At the PET-OMAD-S (machine-learned potential) level, Se replacing P (SeP) in HfTiAsP (P63mc) (1 in every 8 substituted) shows a substitution energy E_sub of 0.7 eV.
According to HSE06, Sb replacing Mg (SbMg) in rocksaline MgMoN2 (1 in every 8 substituted) (remark: doubtful: it includes the strain energy of another functional's geometry) has a substitution energy E_sub of 8.0 eV.
At the MACE-MPA-0 (machine-learned potential) level, Sb replacing Se (SbSe) (site 2 of 3) in a sheet of CuNb2Se6 (1 in every 18 substituted) shows a substitution energy E_sub of 1.0 eV.
According to HSE06, Co replacing Ni (CoNi) in Ni2GaSi (P4/mmm) (1 in every 16 substituted) has a substitution energy E_sub of 0.6 eV.
At the LDA level, Pb replacing Hf (PbHf) in HfNi2Si2 (I4/mmm) (1 in every 5 substituted) (remark: doubtful: it includes the strain energy of another functional's geometry) shows a substitution energy E_sub of 4.4 eV.
According to HSE06, Hg substituting for In (6-fold site) in MgSnIn4S8 (R3m) (1 in 8) (remark: doubtful: it includes the strain energy of another functional's geometry) has a substitution energy E_sub of 1.2 eV.
At the r²SCAN level, Al replacing Sn (AlSn) (next to 6 Ag and 6 Sn) in Au2Ag7Sn3 (Amm2) (1 in every 9 substituted) shows a substitution energy E_sub of -0.4 eV.
According to PET-OMat-S (machine-learned potential), Pd replacing Au (PdAu) (site 1 of 2) in AuIn2 (P31m) (1 in every 9 substituted) has a substitution energy E_sub of -0.5 eV.
At the r²SCAN level, Au replacing Co (AuCo) in TaCoNiSi3 (R3m) (1 in every 4 substituted) shows a substitution energy E_sub of 2.6 eV.
According to r²SCAN, P replacing O (PO) (next to 2 Pb) in K2PbO3 (Cmc21) (1 in every 18 substituted) has a substitution energy E_sub of 4.1 eV.
According to r²SCAN, Ga replacing Zn (GaZn) in TiFe4Zn (F-43m) (1 in every 4 substituted) (remark: doubtful) has a substitution energy E_sub of -0.5 eV.
At the PBEsol level, O replacing N (ON) in NaCN phase III (1 in every 16 substituted) shows a substitution energy E_sub of -0.2 eV.
At the r²SCAN level, Si substituting for Ga (site 2 of 3) in Ga6SbAs5 (P31m) (1 in 18) (remark: doubtful) shows a substitution energy E_sub of 1.5 eV.
At the r²SCAN level, Cl replacing Se (ClSe) in a sheet of Mo2SSeTe2 (1 in every 6 substituted) (remark: doubtful) shows a substitution energy E_sub of 0.8 eV.
According to PBEsol, Zn replacing vanadium (Zn_V) in zircon ScVO4 (1 in every 6 substituted) has a substitution energy E_sub of 10.3 eV.
At the HSE06 level, Pb replacing Sc (PbSc) (site 2 of 3) in YSc5N6 (P4/mmm) (1 in every 20 substituted) (remark: doubtful: it includes the strain energy of another functional's geometry) shows a substitution energy E_sub of 7.7 eV.